{"compound": "GaP", "system": "complex formed by an interstitial H atom and a Ga vacancy defect, charge -2, C3v symmetry, local vibrational mode: the 3rd highest of 3, mostly of atoms other than the defect's H, in a phonon gap", "method": "PBEsol at r2SCAN's lattice", "remark": "its lab check passed, but had no case like this", "ω_harm (64-site cell, 1 k-point) [cm^-1]": 257}
{"compound": "α-cristobalite SiO2(101) surface with 4.9 single silanol groups per nm²", "system": "band of the Si-O stretch of O bonded to Hf and Si (mixed with the Hf-O stretch of O bonded to Hf and Si; one mode per cell) at the reacting site before the step O-HfI3* + H2O → O-HfI2(OH)* + HI (earlier: HfI4 binds at O-H and loses I as HI), 1.6 nm² supercell", "method": "GGA-PBEsol", "remark": "such values missed their lab check in r2SCAN+rVV10", "harmonic vibrational frequency [cm^-1]": 995}
{"compound": "clean Ru(0001)", "system": "band of the bend of SiH bonded to three Ru (mixed with the wag of H bonded to Ru and Si; antisymmetric stretch of H bonded to Ru and Si; the 3rd highest in wavenumber of 3 such; one mode per cell) at the reacting site before the step Cl* + SiH3* → SiH3Cl (earlier: SiH3Cl dissociates at its bond to Cl), 1.0 nm² supercell", "method": "rev-vdW-DF2", "remark": "such values missed their lab check in r2SCAN+rVV10", "harmonic vibrational frequency [cm^-1]": 476}
{"compound": "Ge", "system": "complex formed by an interstitial O atom and an interstitial F atom, at the measured lattice, charge -1, Cs symmetry, local vibrational mode: the 2nd highest of 2", "method": "r²SCAN", "remark": "the cell may be too small", "harmonic frequency [cm^-1]": 478, "ω_harm (64-site cell, 1 k-point) [cm^-1]": 475, "ω_harm (¹⁶O→¹⁸O at defect O) [cm^-1]": 459}
{"compound": "OH-terminated amorphous InGaZnO4 (6.9 OH nm⁻²)", "system": "band of the rock of CH3 bonded to C (the 2nd highest in wavenumber of 3 such; 2 modes per cell) at the reacting site before the step O-H* + O-SiH2(NHtBu)* → (O)2SiH2* + tBuNH2 (earlier: SiH2(NHtBu)2 binds at O-H and loses NHtBu as tBuNH2), 1.2 nm² supercell", "method": "r2SCAN+rVV10", "remark": "such values missed their lab check in r2SCAN+rVV10; one small patch, and a learned potential made the glass", "intensity-weighted average harmonic wavenumber [cm^-1]": 1057, "vibrational wavenumber in the harmonic approximation with hydrogen exchanged for deuterium [cm^-1]": 834}
{"compound": "monoclinic HfO2", "system": "complex formed by an interstitial H atom and a Nb substitutional on Hf, charge -1, C1 symmetry, local vibrational mode: the highest of 3, mainly a stretch of Nb-H", "method": "PBEsol at r2SCAN's lattice", "harmonic frequency [cm^-1]": 1658}
{"compound": "hydroxylated α-Al2O3(0001), with 15.3 bridging OH per nm²", "system": "band of the bend of OH bonded to two Al (the 4th highest in wavenumber of 4 such; one mode per cell) at the reacting site after the step O-H* + MoCl5 → O-MoCl4* + HCl, 1.4 nm² cell", "method": "GGA-PBEsol", "remark": "such values missed their lab check in r2SCAN+rVV10; the product may have lower forms", "harmonic vibrational frequency [cm^-1]": 822}
{"compound": "clean Mo(110)", "system": "band of the bend of CH bonded to two C and two Mo (mixed with the skeletal bend at CH bonded to two C and two Mo; bend of CH bonded to two C and Mo; the 5th highest in wavenumber of 5 such; one mode per cell) at the reacting site after the step C5H5* → C5H4* + H* (earlier: Cp is adsorbed alone), 1.1 nm² supercell", "method": "rev-vdW-DF2", "remark": "such values missed their lab check in r2SCAN+rVV10; the product may have lower forms", "harmonic vibrational frequency [cm^-1]": 803}